Computed values

compound; symmetry; system; functional; remark; result; measured
B2 AuZn; -; -; r2SCAN; -; "ρ_calc 13.96 g/cc; energy relative to competing phases 10 meV per atom; cohesive energy 2.67 eV atom⁻¹; DOS at EF 0.23 per eV per atom"; -
rutile tin dioxide; -; -; r2SCAN; -; effective mass of electrons 0.22 m0; electron mass = 0.3 m_e (density-of-states)
LiMnSb; P4/nmm, tetragonal; -; r2SCAN; -; volume 23 Å3/atom; -
HfZrO2Se2; P21; -; r2SCAN with independent particles and HSE06's gap, where absorption reaches 1 per μm; by direct transitions alone, 0.69 eV above the indirect gap; absorption onset (α = 1 μm⁻¹) 3.72 eV; -
Li2CN2; I4/mmm; -; HSE06; -; calculated Eg (direct) 4.92 eV; -
Al2Ge4Sr3; C2/m, monoclinic; -; r2SCAN; -; formation energy -0.6 eV atom⁻¹; -
GaTeCl; Pnnm; start: r²SCAN; G₀W₀@r2SCAN; -; "minimum direct band gap Eg (G0W0 on r2SCAN) 3.63 eV; ΔEg (direct minus fundamental, G0W0 from r²SCAN) 0.09 eV"; -
PRhY; P63/mmc, hexagonal; -; PBE; -; magnetic moment 0.0 Bohr magnetons per atom; -
NbSSe; P63mc, hexagonal; -; r2SCAN+rVV10; -; volume 21 Å3/atom; -
SrPtPb; Pnma; -; r2SCAN; -; "r2SCAN logarithmically averaged phonon energy ħω_log 7.1 meV; r2SCAN London penetration depth λL in the clean limit 77 nm; clean-limit coherence length (r2SCAN) 4240 nm; electron–phonon coupling constant times mean square phonon energy 30 meV²"; -
Au3CaP2; P63/mmc, hexagonal; -; r2SCAN+rVV10; -; "smallest principal value of ħω_p 0.42 eV; α_sol (flat surface) 56 %; negative of the ratio of the real to the imaginary part of the permittivity at 633 nm 0.00; reflectivity at 633 nm 21 %"; -
AsHf; P63/mmc, hexagonal; -; r2SCAN; -; formation energy -1.1 eV atom⁻¹; -
Sc3Be4Si2B2; I4/mmm; -; PBEsol; -; "ρ_calc 3.16 g/cc; DOS at EF 0.47 per eV per atom"; -
BBeBiH2O5; Cc, monoclinic; -; r2SCAN+rVV10; -; formation energy -1.9 eV atom⁻¹; -
NiSi3Ta3W2; Amm2, orthorhombic; -; PBE; -; magnetic moment 0.0 Bohr magnetons per atom; -
CoF6RaTl; F-43m, cubic; -; r2SCAN+U; -; volume 16 Å3/atom; -
AgGe2SbTe4; R3m; -; r2SCAN with spin-orbit coupling; -; valley splitting at the valence band maximum (r2SCAN) 0.000 meV; -
Dion–Jacobson Ba2CsO10Ta3; -; -; r2SCAN; -; "m*_DOS,e 0.86 m0; m*e along the lightest axis 0.30 m0; energy of the next band above the CBM at the same k-point, relative to the CBM 0.72 eV; m*_DOS,h 3.62 m0; effective hole mass mh* along the direction of smallest mass 1.32 m0; energy separation between the highest and second-highest valence bands at the VBM k-point 0.00 eV"; -
BaNiSn3; I4mm, tetragonal; -; PBEsol; -; electrical resistivity at 300 K 19 μΩ-cm; -
C2LiO2Zr3; R-3m, rhombohedral; -; r2SCAN; -; formation energy -2.0 eV atom⁻¹; -
orthorhombic zinc monoantimonide; -; -; r2SCAN; -; "ρ_calc 6.35 g/cc; energy relative to competing phases 1 meV per atom; cohesive energy 2.08 eV atom⁻¹"; density = 6.33 g/cm³ (300 K)
6R-lead iodide; R-3m, rhombohedral; -; HSE06; -; calculated E_gap 3.0 eV; PbI2 (hexagonal, P-3m1): band gap = 2.32 eV (298 K)
Li2ZnGa3; R-3m; -; r2SCAN, for the best-conducting or the mean polarisation; -; energy ħω_pl of the lowest plasma resonance (highest-conductivity or mean polarisation) 13.09 eV; -
AgBr4K3; R3m, rhombohedral; -; r2SCAN; -; electronic dielectric constant 2.73; -